crystal; space group; functional; result
InGa2MoO6; C2/c, No. 15; r²SCAN+U shifted to the HSE06 gap; "static refractive index n(0) 2.02; high-frequency dielectric constant ε_∞ 4.07; n at 589 nm 2.09; long-wavelength refractive-index anisotropy 0.080; optical birefringence at 589 nm 0.088; threshold energy for direct absorption of 1 per micrometer 2.88 eV"
VSe2Br2; P-1, No. 2; r²SCAN+rVV10 shifted to the HSE06 gap; "static refractive index n(0) 2.60; high-frequency dielectric constant ε_∞ 6.76; n at 589 nm 2.94; long-wavelength refractive-index anisotropy 0.257; optical birefringence at 589 nm 0.405; threshold energy for direct absorption of 1 per micrometer 2.22 eV"
Pb2(BO3)F; P63/m; r²SCAN shifted to the HSE06 gap; "static refractive index n(0) 1.98; high-frequency dielectric constant ε_∞ 3.92; n at 589 nm 2.04; long-wavelength refractive-index anisotropy 0.094; optical birefringence at 589 nm 0.112; Abbe coefficient 24"
KNH2SeO3; P21/c; r²SCAN+rVV10 shifted to the HSE06 gap; "static refractive index n(0) 1.63; high-frequency dielectric constant ε_∞ 2.66; n at 589 nm 1.65; long-wavelength refractive-index anisotropy 0.047; optical birefringence at 589 nm 0.049; Abbe coefficient 56"
Ca5Si2N6; C2/c, No. 15; r²SCAN shifted to the HSE06 gap; "static refractive index n(0) 2.15; high-frequency dielectric constant ε_∞ 4.61; n at 589 nm 2.23; long-wavelength refractive-index anisotropy 0.042; optical birefringence at 589 nm 0.064; Abbe coefficient 19"
NaLiPaTe3; Cmcm; r²SCAN+rVV10 shifted to the HSE06 gap; "static refractive index n(0) 2.48; high-frequency dielectric constant ε_∞ 6.16; n at 589 nm 2.67; long-wavelength refractive-index anisotropy 0.168; optical birefringence at 589 nm 0.217; threshold energy for direct absorption of 1 per micrometer 2.48 eV"
Mg3InGaO6; R3m, No. 160; r²SCAN shifted to the HSE06 gap; "static refractive index n(0) 1.77; high-frequency dielectric constant ε_∞ 3.14; n at 589 nm 1.80; long-wavelength refractive-index anisotropy 0.025; optical birefringence at 589 nm 0.025; Abbe coefficient 35"
K3V2Br2F5; I4/mmm, No. 139; r²SCAN+U shifted to the HSE06 gap; "static refractive index n(0) 1.62; high-frequency dielectric constant ε_∞ 2.63; n at 589 nm 1.64; long-wavelength refractive-index anisotropy 0.053; optical birefringence at 589 nm 0.059; Abbe coefficient 50"